r2SCAN+rVV10 gives monoclinic NdTcB₂O₈ (P2₁/c, #14) (spin-unpolarized) a D_calc of 3.93 g/cm³.
r2SCAN+rVV10 gives monoclinic InIBr (C2/c, #15) a D_calc of 4.64 g/cm³, an energy above the convex hull of competing phases of 39 meV/atom and an E_coh per atom of 2.58 eV/atom.
r²SCAN gives monoclinic Rb₂CoCrS₄ (C2, #5) a D_calc of 3.19 g/cm³, an energy above the convex hull of competing phases of 2 meV/atom and an E_coh per atom of 3.72 eV/atom.
GGA-PBE gives cubic Ti₂FeBe (Fm3̄m, #225) a D_calc of 5.15 g/cm³, an energy above the convex hull of competing phases of 62 meV/atom, an E_coh per atom of 5.03 eV/atom and an electronic density of states at the Fermi level N(E_F) of 0.53 per eV per atom.
r²SCAN predicts that trigonal Li₂MgO₂ (P3̄m1, #164) has a D_calc of 2.77 g/cm³, an energy above the convex hull of competing phases of 29 meV/atom and an E_coh per atom of 4.46 eV/atom.
r2SCAN+rVV10 predicts that tetragonal NaHoF₄ (P4/mmm, #123) has a D_calc of 5.79 g/cm³.
r2SCAN+rVV10 predicts that CoMoCl5 (P-1) has a D_calc of 3.41 g/cm³ and an E_coh per atom of 3.62 eV/atom.
r²SCAN predicts that Ti4TaN5 (I4/mmm) has a D_calc of 7.54 g/cm³, an energy above the convex hull of competing phases of 63 meV/atom, an E_coh per atom of 6.83 eV/atom and an electronic density of states at the Fermi level N(E_F) of 0.40 per eV per atom.
r²SCAN predicts that orthorhombic Cu₂CdS₂ (C222, #21) has a D_calc of 4.71 g/cm³, an energy above the convex hull of competing phases of 77 meV/atom and an E_coh per atom of 3.33 eV/atom.
r²SCAN predicts that α-NaNH2 (Fddd) has a D_calc of 1.44 g/cm³, an energy above the convex hull of competing phases of -84 meV/atom and an E_coh per atom of 3.05 eV/atom. Experiment gives it a density of 1.39 g/cm³ (298 K).
GGA-PBE predicts that RbLiSe (P4/nmm) has a D_calc of 3.49 g/cm³, an energy above the convex hull of competing phases of -24 meV/atom and an E_coh per atom of 2.86 eV/atom.
r2SCAN+D4 gives 3R-MoSe₂ a D_calc of 6.76 g/cm³ and an energy above the convex hull of competing phases of -237 meV/atom. As measured, MoSe2 (2H, P63/mmc) has a density of 6.98 g/cm³.
r²SCAN gives tetragonal RbFeF₄ (P4/mmm, #123) a D_calc of 3.74 g/cm³, an energy above the convex hull of competing phases of 14 meV/atom and an E_coh per atom of 4.29 eV/atom.
r²SCAN predicts that LiFeTe2 (I-42d) has a D_calc of 4.48 g/cm³, an energy above the convex hull of competing phases of 58 meV/atom and an E_coh per atom of 3.15 eV/atom.
r2SCAN+U predicts that hexagonal MgV₂O₃ (P6₃/mmc, #194) has a D_calc of 4.92 g/cm³ and an energy above the convex hull of competing phases of 16 meV/atom.
r2SCAN+rVV10 gives tetragonal SrBiO₂Cl (P4/mmm, #123) a D_calc of 6.18 g/cm³, an energy above the convex hull of competing phases of 100 meV/atom and an E_coh per atom of 4.50 eV/atom.
r2SCAN+rVV10 predicts that orthorhombic Cs₂BeTe₂ (Ibam, #72) has a D_calc of 4.50 g/cm³, an energy above the convex hull of competing phases of -37 meV/atom and an E_coh per atom of 3.09 eV/atom.
r²SCAN gives FeCoPd2 (I4/mmm) a D_calc of 10.13 g/cm³, an energy above the convex hull of competing phases of 69 meV/atom, an E_coh per atom of 4.48 eV/atom and an electronic density of states at the Fermi level N(E_F) of 0.45 per eV per atom.
r²SCAN predicts that Ba3P2Se8 (C2) has a D_calc of 4.71 g/cm³, an energy above the convex hull of competing phases of 22 meV/atom and an E_coh per atom of 3.83 eV/atom.
r²SCAN gives tetragonal RhZnGe (P4/nmm, #129) a D_calc of 8.50 g/cm³, an energy above the convex hull of competing phases of 45 meV/atom and an electronic density of states at the Fermi level N(E_F) of 0.39 per eV per atom.
GGA-PBE predicts that orthorhombic Li₂BC₃ (Fmmm, #69) has a D_calc of 2.34 g/cm³, an energy above the convex hull of competing phases of 23 meV/atom, an E_coh per atom of 5.68 eV/atom and an electronic density of states at the Fermi level N(E_F) of 0.10 per eV per atom.
r²SCAN predicts that rhombohedral Cs₃Sc₄S₈ (R3̄m, #166) has a D_calc of 3.42 g/cm³, an energy above the convex hull of competing phases of 36 meV/atom, an E_coh per atom of 4.70 eV/atom and an electronic density of states at the Fermi level N(E_F) of 0.42 per eV per atom.
r²SCAN predicts that monoclinic Hf₃Te₂S₂Br₄ (P2/m, #10) has a D_calc of 5.75 g/cm³, an energy above the convex hull of competing phases of 22 meV/atom and an E_coh per atom of 4.64 eV/atom.
r²SCAN gives cubic Co₁₂Pt₄C (Im3̄m, #229) a D_calc of 12.64 g/cm³, an E_coh per atom of 5.12 eV/atom and an electronic density of states at the Fermi level N(E_F) of 0.871 per eV per atom.
r²SCAN predicts that cubic LaTc₄O₁₂ (Im3̄m, #229) has a D_calc of 5.47 g/cm³, an energy above the convex hull of competing phases of 57 meV/atom, an E_coh per atom of 5.58 eV/atom and an electronic density of states at the Fermi level N(E_F) of 0.40 per eV per atom.
r2SCAN+rVV10 predicts that PoI4 (C2/c) has a D_calc of 5.55 g/cm³, an energy above the convex hull of competing phases of -95 meV/atom and an E_coh per atom of 1.88 eV/atom.
r²SCAN predicts that Rb2MnTe2 (Ibam) has a D_calc of 4.00 g/cm³, an energy above the convex hull of competing phases of -38 meV/atom and an E_coh per atom of 2.95 eV/atom.
r²SCAN predicts that perovskite MnVO₃ has a D_calc of 4.77 g/cm³, an energy above the convex hull of competing phases of 15 meV/atom and an E_coh per atom of 5.67 eV/atom.
r²SCAN predicts that tetragonal La₄RhGe₂ (I4̄2d, #122) has a D_calc of 6.69 g/cm³, an energy above the convex hull of competing phases of 56 meV/atom, an E_coh per atom of 4.97 eV/atom and an electronic density of states at the Fermi level N(E_F) of 0.45 per eV per atom.
r²SCAN gives La3SmAl2 (Fmm2) a D_calc of 5.85 g/cm³, an energy above the convex hull of competing phases of 84 meV/atom and an electronic density of states at the Fermi level N(E_F) of 0.98 per eV per atom.
r2SCAN+rVV10 gives monoclinic Mn₂O₃(OH) (P2₁/m, #11) a D_calc of 4.54 g/cm³ and an E_coh per atom of 4.82 eV/atom.
r2SCAN+rVV10 gives orthorhombic HfTi₂N₃Cl₃ (Aea2, #41) a D_calc of 4.15 g/cm³, an energy above the convex hull of competing phases of 28 meV/atom and an E_coh per atom of 5.83 eV/atom.